Computed values

With r2SCAN, we obtain for Cu2MgSe2 in P-3m1 a formation enthalpy of -0.61 eV per atom.
With r2SCAN, we obtain for Fe₂₁Mo₂C₆ in Fm3̄m, no. 225 a bulk elastic modulus of 249 GPa.
With r2SCAN, we obtain for Al₄Ca in I4/mmm, no. 139 a total magnetic moment per atom of 0.00 μB per atom.
With r2SCAN, we obtain for ZnTi₃O in Cmcm, no. 63 a formation enthalpy of -1.30 eV per atom.
With r2SCAN, we obtain for ZrCo2Si2 in I4/mmm an energy released in the reaction with solid sulfur of 1.91 eV per S atom and a first-step mass gain due to S uptake of 12.1 %.
Calculations on Bi₂Ba₂O₅ in P2₁/c, no. 14 with r2SCAN+rVV10 yield a total magnetic moment per atom of 0.00 μB per atom.
Calculations on the Sc₆TeO₁₂(0001) surface in R3̄, no. 148 with r2SCAN yield a surface formation energy of 0.98 J m⁻².
Calculations on CdI2-type SiS₂ with r2SCAN+rVV10 yield a rigidity modulus of 32 GPa and an E-modulus of 79 GPa.
With r2SCAN, we obtain for FeCo4Ni4 in P-3m1 a calculated energy gap of 0.00 eV.
With r2SCAN+rVV10, we obtain for NaCs₂Sb in Cmcm, no. 63 a rigidity modulus of 5 GPa and an E-modulus of 14 GPa.
With r2SCAN+rVV10, we obtain for Pb2TiO(SeO3)2ClF in P21 a formation enthalpy of -1.77 eV per atom.
Calculations on NbFe6Ge6 in P6/mmm with r2SCAN yield a total magnetic moment per atom of 0.00 μB per atom.
With r2SCAN, we obtain for AlMg₂Sc in F4̄3m, no. 216 a total magnetic moment per atom of 0.00 μB per atom.
Calculations on BiCaBaF₇ in P2₁/c, no. 14 with HSE06 yield a calculated energy gap of 7.00 eV.
Calculations on MoLiRbO₄ in P6₃, no. 173 with r2SCAN yield a mass density of 3.34 g/cm^3, an energy above the convex hull of competing phases of 5 meV per atom and a cohesive energy of the solid of 5.07 eV per atom.
With r2SCAN+rVV10, we obtain for SrGeSe₂ in Pmc2₁, no. 26 a rigidity modulus of 27 GPa and an E-modulus of 68 GPa.